DFT results

| formula | space group | method | formation energy [eV/atom] |
|---|---|---|---|
| CuMn2BiSe4 | Cm | PET-OMat-S (machine-learned potential) | -0.28 |
| MgGe2O4 | Imma | MACE-MPA-0 (machine-learned potential) | -1.91 |
| Ni9Pt2Co | P4/mmm | MACE-MPA-0 (machine-learned potential) | -0.04 |
| BaSnTi2O6 | P4/mmm | r²SCAN | -2.91 |